With r²SCAN, we obtain for Ga<sub>5</sub>IrLa in No. 123 (remark: metallic, and in good metals electrons carry most of the heat) a bulk over shear modulus of 1.65, a longitudinal sound speed of 4.48 km/s, a transverse sound speed of 2.59 km/s, a mean sound speed of 2.88 km/s, a Debye temperature of 318 K and a minimum lattice thermal conductivity of 0.74 W/(m K).
Calculations on AgCl<sub>6</sub>CrMn in No. 163 with r2SCAN+U yield an electrons per atom (filled shells, Cl 3p) of 5.5 and a band centre from the valence band top (filled shells, Cl 3p) of -2.91 eV.
With r²SCAN, we obtain for CsPaB2O6 in Pmn21 a distance to the next valence band of 0.00 eV.
With r²SCAN, we obtain for HfIrMgPd in No. 216 a nearest neighbours (Hf–Ir) of 2.78 Å, a nearest neighbours (Mg–Ir) of 2.78 Å and a nearest neighbours (Mg–Pd) of 2.78 Å.
Calculations on Cr<sub>2</sub>CuRh<sub>3</sub> in No. 123 with r²SCAN yield an elastic constant (C11) of 340 GPa, an elastic constant (C12) of 84.1 GPa, an elastic constant (C13) of 167 GPa, an elastic constant (C33) of 248 GPa, an elastic constant (C44) of 136 GPa and an elastic constant (C66) of 70.3 GPa.
Calculations on PS<sub>2</sub>Te<sub>3</sub>Y<sub>6</sub> in No. 12 with r2SCAN+rVV10 yield a states at the Fermi level per eV per atom of its element (Y 4d) of 0.50, a states at the Fermi level per eV per atom of its element (P 3p) of 0.049, a states at the Fermi level per eV per atom of its element (Te 5s) of 0.005, a states at the Fermi level per eV per atom of its element (Te 5p) of 0.066 and a states at the Fermi level per eV per atom of its element (S 3p) of 0.037.
Calculations on C3H6P2O3 in Pmn21 with r2SCAN+rVV10 yield an electrons per atom (filled shells, C 2p) of 3.0, a band centre from the valence band top (filled shells, C 2p) of -5.09 eV, an electrons per atom (filled shells, H 1s) of 0.7, a band centre from the valence band top (filled shells, H 1s) of -5.85 eV, an electrons per atom (filled shells, P 3p) of 2.4 and a band centre from the valence band top (filled shells, P 3p) of -2.74 eV.
Calculations on Au<sub>6</sub>HfPd<sub>2</sub> in No. 12 with r²SCAN yield a mean Bader basin volume (Hf) of 12.2 Å³, a mean Bader basin volume (Pd) of 16.2 Å³ and a mean Bader basin volume (Au) of 18.3 Å³.